First-principles data

[HSE06@PBE] orthorhombic GeO8SnZr2 (Pmm2, No. 25): calculated smallest valence-to-conduction band gap at the same k-point = 2.282 eV
[HSE06@PBE] orthorhombic GeO6Si2 (C222, No. 21), +2% biaxial strain in the (010) plane, other dimensions held: calculated smallest valence-to-conduction band gap at the same k-point = 6.459 eV